Within EAM (force field), orthorhombic Cu3Pd4Pt (Pmmm, #47) (remark: without LO-TO splitting) is found to have a highest optical phonon frequency at Γ of 232 cm^-1.